Calculated properties

GGA-PBEsol predicts that the band of the antisymmetric deformation of SiH3 bonded to Ge (2 modes per cell) at the reacting site after the step SiH4(g) → SiH3* + H* (at neighbouring atoms of two dimers in one row (bare Ge and bare Ge)) on adsorbate-free Si(001)-(2x1) (2.4 nm² per periodic cell) (remark: the product may have lower forms) has an intensity-weighted band center in the harmonic approximation of 888 cm-1.